Computed values

SrCu2O3 (space group Cmmm), +3.6% shear strain between [001] and [010] by MVS => density of states within about 0.2 eV of the Fermi level 0.301 states/eV per atom
Ge$_{2}$Se$_{6}$Te (space group C2/m, #12), (010) biaxial strain, ε = +1.6% by r²SCAN+rVV10 => density of states within about 0.2 eV of the Fermi level 0.142 states/eV per atom, energy relative to the unstrained cell 2.347 meV/atom, mean in-plane stress, positive in tension 1.025 GPa
Ag$_{3}$Zr (space group Pm-3m, #221) by LDA => density of states within about 0.2 eV of the Fermi level 1.437 states/eV per atom, mean Fermi velocity 2.611 10⁵ m/s
Ag$_{3}$BiInSn (space group R3, #146) by LDA => density of states within about 0.2 eV of the Fermi level 0.358 states/eV per atom
L12 FeNi$_{3}$, (111) biaxial strain, ε = +4.5% by rMS-RPBEl => density of states within about 0.2 eV of the Fermi level 0.657 states/eV per atom, spin polarisation near the Fermi level -55.07 %, largest spin moment on one atom 3.126 μB, energy relative to the unstrained cell 50.68 meV/atom, mean in-plane stress, positive in tension 15.38 GPa [experiment: unstrained FeNi3 (Cu3Au type, Pm-3m): ordered moment 2.97 μB (for Fe, ordered, neutron diffraction)]
Sc4Pt2PdNi (space group R-3m) by r²SCAN => density of states within about 0.2 eV of the Fermi level 0.604 states/eV per atom
Fe3Pt2Pd5 (space group P4/mmm) by PBEsol+SOC => density of states within about 0.2 eV of the Fermi level 0.874 states/eV per atom, largest spin moment on one atom 2.989 μB, largest orbital moment on one atom, in size 0.071 μB
Bi$_{2}$P$_{2}$ScTi$_{3}$ (space group P3m1, #156) by WC => density of states within about 0.2 eV of the Fermi level 0.731 states/eV per atom
PbSiGe2 (space group Amm2), -1.6% uniaxial strain along [100] by GGA-PBEsol => density of states within about 0.2 eV of the Fermi level 0.104 states/eV per atom, energy relative to the unstrained cell 1.883 meV/atom, uniaxial stress, positive in tension -1.223 GPa
Br$_{2}$ClMn (space group Ama2, #40) by rVV10 => density of states within about 0.2 eV of the Fermi level 0.692 states/eV per atom, spin polarisation near the Fermi level 93.97 %, largest spin moment on one atom 3.676 μB
Au$_{2}$Pd$_{3}$Ti (space group Cmmm, #65) by GGA-PBEsol => density of states within about 0.2 eV of the Fermi level 0.478 states/eV per atom, shear modulus (Hill average) 72.36 GPa, Young's modulus (Hill average) 193.0 GPa, Poisson's ratio (Hill average) 0.334, longitudinal speed of sound in a polycrystal 4.589 km/s, transverse speed of sound in a polycrystal 2.294 km/s
GeNi$_{5}$ (space group C2/m, #12), (100) biaxial strain, ε = +1% by GGA-PBEsol => density of states within about 0.2 eV of the Fermi level 1.336 states/eV per atom, spin polarisation near the Fermi level -20.16 %, largest spin moment on one atom 0.152 μB, energy relative to the unstrained cell 2.431 meV/atom, mean in-plane stress, positive in tension 3.660 GPa
GeHf$_{2}$Pt (space group P2$_{1}$/m, #11), (001) biaxial strain, ε = +0.5% by r²SCAN => density of states within about 0.2 eV of the Fermi level 0.557 states/eV per atom, energy relative to the unstrained cell 0.738 meV/atom, mean in-plane stress, positive in tension 1.168 GPa
Al$_{4}$Co$_{2}$CuNi (space group Pmm2, #25) by LDA => density of states within about 0.2 eV of the Fermi level 0.392 states/eV per atom
In$_{4}$SSe$_{3}$Te$_{2}$ (space group R3m, #160), cell parameters taken from Sb$_{4}$SSe$_{3}$Te$_{2}$ by vdW-DF-cx => density of states within about 0.2 eV of the Fermi level 0.210 states/eV per atom
Co$_{2}$Hf$_{3}$Li$_{3}$ (space group P-62m, #189), cell parameters taken from Hf$_{3}$Co$_{2}$Cu$_{3}$ by MS-B86bl => density of states within about 0.2 eV of the Fermi level 0.711 states/eV per atom
CuInNi$_{2}$ (space group I-4m2, #119) by r²SCAN => density of states within about 0.2 eV of the Fermi level 0.553 states/eV per atom, mean Fermi velocity 5.177 10⁵ m/s
CuPdV$_{2}$ (space group P4/mmm, #123) by r²SCAN => density of states within about 0.2 eV of the Fermi level 0.872 states/eV per atom, mean Fermi velocity 3.252 10⁵ m/s
Mo$_{5}$Ta$_{2}$Ti (space group I4/mmm, #139) by WC => density of states within about 0.2 eV of the Fermi level 0.690 states/eV per atom
CuNi$_{3}$ (space group Pmmn, #59) by r²SCAN => density of states within about 0.2 eV of the Fermi level 0.937 states/eV per atom, spin polarisation near the Fermi level -68.29 %, shear modulus (Hill average) 79.27 GPa, Young's modulus (Hill average) 210.5 GPa, largest spin moment on one atom 0.719 μB, Poisson's ratio (Hill average) 0.328
C$_{5}$NbSi$_{3}$Ti (space group P3m1, #156), under uniaxial strain of +0.5% in the [0001] direction by GAM => density of states within about 0.2 eV of the Fermi level 0.300 states/eV per atom, energy relative to the unstrained cell 0.214 meV/atom, uniaxial stress, positive in tension 1.688 GPa
CrN$_{3}$NbTi (space group P3m1, #156) by LDA => density of states within about 0.2 eV of the Fermi level 0.501 states/eV per atom, spin polarisation near the Fermi level 7.98 %, largest spin moment on one atom 2.041 μB
Ga$_{2}$NbV$_{2}$ (space group P4/mbm, #127) by GGA-PBEsol => density of states within about 0.2 eV of the Fermi level 0.519 states/eV per atom
Ta3Ni4 (space group I4/mmm), -0.8% biaxial strain in the (110) plane by GGA-PBEsol => density of states within about 0.2 eV of the Fermi level 0.512 states/eV per atom, energy relative to the unstrained cell 2.423 meV/atom, mean in-plane stress, positive in tension -3.678 GPa